r²SCAN gives CaLa3Sn2 (Ibam) a Ca-3d N(EF) per eV per Ca atom of 0.20, a La-5d N(EF) per eV per La atom of 0.46, a La-4f N(EF) per eV per La atom of 0.062, a Sn-5s N(EF) per eV per Sn atom of 0.009 and a Sn-5p N(EF) per eV per Sn atom of 0.16. r2SCAN+rVV10 predicts that AgAsP2Se6 (R-3) has an elastic stiffness constant C15 of 4.4 GPa. r²SCAN predicts that Sc6PTe5 (C2/m) has an elastic stiffness constant C44 of 43.9 GPa, an elastic stiffness constant C55 of 44.8 GPa, an elastic stiffness constant C66 of 34.5 GPa, an elastic stiffness constant C15 of -9.7 GPa, an elastic stiffness constant C25 of 7.3 GPa and an elastic stiffness constant C35 of 0.4 GPa. r²SCAN predicts that Mg2Ga2Al3 (Cmmm) has a Ga-4s N(EF) per eV per Ga atom of 0.079, a Ga-4p N(EF) per eV per Ga atom of 0.33 and an Al-3p N(EF) per eV per Al atom of 0.29. r2SCAN+rVV10 gives PtIr2Te6 (C2/m) a real part ε1 of the complex permittivity for 633 nm light of 11 and a dielectric loss factor ε″ at 633 nm wavelength of 19. HSE predicts that V4O3F9 (P1) has a calculated band gap of 2.9 eV. r²SCAN gives CuFeS4 (P2/m) a colour parameter L* of 65, an a* value of 2, a colour coordinate b* of -1 and a C* value in CIELAB color space of 2. r²SCAN predicts that HfCuAgZn (F-43m) has a mean Bader effective charge QB of Hf of 1.59 e, a mean Bader effective charge QB of Cu of -0.67 e, a mean Bader effective charge QB of Ag of -0.90 e and a mean Bader effective charge QB of Zn of -0.02 e. r²SCAN gives InNpO4(OH)2 (P-1) an average volume per atom of 12 Å3/atom. r2SCAN+rVV10 gives K9InSe7 (P21/c) an average volume per atom of 32 Å3/atom. r²SCAN predicts that Ba2Zn6Si3 (P-62m) has an ε2 at 0.5 eV excluding the intraband (Drude) term of 6.5, an ε2 at 0.75 eV excluding the intraband (Drude) term of 15, an ε2 at 1 eV excluding the intraband (Drude) term of 16, an ε2 at 1.25 eV excluding the intraband (Drude) term of 16, an ε2 at 1.5 eV excluding the intraband (Drude) term of 12 and an ε2 at 2 eV excluding the intraband (Drude) term of 29. r²SCAN gives Mg4ScNb3N8 (R-3m) a n(Sc 3d) per atom summed over filled states of 1.5, an occupied Sc 3d band centre relative to EF of -4.35 eV, a n(Nb 4d) per atom summed over filled states of 3.1, an occupied Nb 4d band centre relative to EF of -4.88 eV, a n(N 2p) per atom summed over filled states of 4.4 and an occupied N 2p band centre relative to EF of -4.36 eV. r²SCAN predicts that Ca2ZnSi (P21/m) has a principal component of the electric field gradient at the zinc site of 12.1 ×10²¹ V/m², a (Vxx − Vyy)/Vzz at the Zn site of 0.13, a magnitude of CQ(Zn) of 35.7 MHz, a max. NQR freq. (Zn) of 10.7 MHz, a principal component of the electric field gradient at the silicon site of -0.26 ×10²¹ V/m² and a (Vxx − Vyy)/Vzz at the Si site of 0.20. r2SCAN+U predicts that FeV2O4 (C2/c) has an electron effective mass of 13.00 mₑ. r2SCAN + spin-orbit coupling gives BaCuAs (P213) a spin splitting of the valence band of 0.00 meV and a spin splitting of the conduction band of 17 meV. r²SCAN gives Y3TaPt12 (P4/mmm) a colour parameter L* of 82, an a* value of -1, a colour coordinate b* of -2 and a C* value in CIELAB color space of 2.